PbNi2InO6 (R3) by r2SCAN → compression modulus 167 GPa
tetragonal MgGa2SiN4 (I-42m) by r2SCAN → computed E_g 3.32 eV
LaPt2Si2 (P4/nmm) by r2SCAN+rVV10 → ρ 10.72 g/cm³, decomposition energy ΔE_d (compound minus competing phases) -83 meV/atom, atomisation energy per atom 6.41 eV atom⁻¹, total density of states (TDOS) at E_F 0.49 per eV per atom
tetragonal Zr3Cd4 (I4/mmm), (001) face by RPBE (remark: on the first side of (001), next to Cd) → final-state energy E_FS for H2O dissociation (adjacent fragments, RPBE) 0.30 eV